r2SCAN+rVV10 predicts that the band of the Si-H stretch of SiH bonded to three Si (3 modes per cell) at the reacting site after the step Si-H* + MoO2Cl2 → Si-MoO2Cl* + HCl on Si(111):H with one H on every atop site (1.2 nm² surface cell) (remark: the product may have lower forms) has a mean length of the stretching bonds of 1.491 Å and a Cartesian force constant between the bond's two atoms (along the bond) of 16.2 eV/Å².
r2SCAN+rVV10 predicts that the band of the symmetric Mo-Cl stretch of Cl bonded to Mo (one mode per cell) at the reacting site after the step N-H* + MoCl5 → N-MoCl4* + HCl on β-Si3N4(0001) with 6.0 NH2 and 6.0 NH per nm² (1.5 nm² cell) (remark: the product may have lower forms) has a mean length of the stretching bonds of 2.352 Å and a Cartesian force constant between the bond's two atoms (along the bond) of 8.9 eV/Å².
r2SCAN+rVV10 predicts that the band of the Si-O stretch of OH bonded to Si (mixed with the motion of the slab's own bonds; one mode per cell) at the reacting site before the step O-H* + SiMe3(NMe2) → O-SiMe3* + HNMe2 on dried amorphous SiO2, with strained, exposed Si and 1.4 free OH per nm² (1.5 nm² cell) (remark: one small patch, and a learned potential made the glass) has a mean length of the stretching bonds of 1.622 Å, a Cartesian force constant between the bond's two atoms (along the bond) of 28.1 eV/Å² and a share of the named motion in the band of 63 %.
rev-vdW-DF2 predicts that the band of the O-H stretch of hydrogen-bonded OH bonded to two Al and Hf (2 modes per cell) at the reacting site before the step O-HfCl3* + H2O → O-HfCl2(OH)* + HCl (earlier: HfCl4 binds at O-H and loses Cl as HCl) on hydroxylated alpha-Al₂O₃ (0001) carrying 15.3 × 10¹⁴ bridging OH/cm² (1.4 nm² surface cell) has a mean length of the stretching bonds of 1.000 Å.